First-principles data

| formula | symmetry | functional | result |
|---|---|---|---|
| MgGa2Te2Se2 | C2 | r2SCAN+rVV10 | heat of formation -0.74 eV per atom |
| GaAl2CrS6 | C2/c | r²SCAN | effective mass of electrons 1.50 m_0 |
| YAu8Ga2 | C2/m | r²SCAN | plasma frequency 4.83 eV; root mean square (RMS) electron velocity on the Fermi surface 7.73 ×10⁵ m/s; λ × ρ0 17.6 ×10⁻¹⁶ Ω m²; minimum unscreened plasma frequency 3.61 eV; maximum plasma frequency 6.22 eV; ρλ product along the best axis 11.4 ×10⁻¹⁶ Ω m² |
| Cu2ZnGeTe2S2 | C2 | r2SCAN + SOC | SOC-induced split-off energy of the valence band 0.23 eV; spin-orbit-induced spin splitting in the valence band 21 meV; conduction-band spin splitting 27 meV; conduction-band spin-splitting constant α 1.2 eV Å |
| Ba7Pd2In2 | Cmmm | r²SCAN | absorptive part of the interband relative permittivity at 3 eV 6.5; absorptive part of the interband relative permittivity at 5 eV 3.8 |
| La2YPd2 | P4/mbm | r²SCAN | absorptive part of the interband relative permittivity at 3 eV 10; absorptive part of the interband relative permittivity at 5 eV 6.2 |
| C19H16FN3O | P-1 | r2SCAN+rVV10 | effective mass of electrons 13.00 m_0 |
| Sr3Si4P6 | P2_1/m | r²SCAN | calculated density 3.17 g cm⁻³ |
| TaPd2Pt8 | C2/m | r²SCAN | volume-specific absorption cross-section σ_abs/V of a small sphere in H₂O (400–700 nm) 12 μm²/μm³; volume-specific absorption cross-section σ_abs/V of a small sphere in H₂O (700–1350 nm) 2.5 μm²/μm³ |
| Rb2Ni3Se4 | Fddd | r²SCAN | effective mass of electrons 1.20 m_0 |
| BaMgPdZn2 | Imm2 | r²SCAN | average volume per atom 22.8 Å³ per atom |
| Fe2CoSn3 | Cmmm | r²SCAN | avg. Bader charge (Fe) 0.07 e; avg. Bader charge (Co) -0.19 e; avg. Bader charge (Sn) 0.02 e |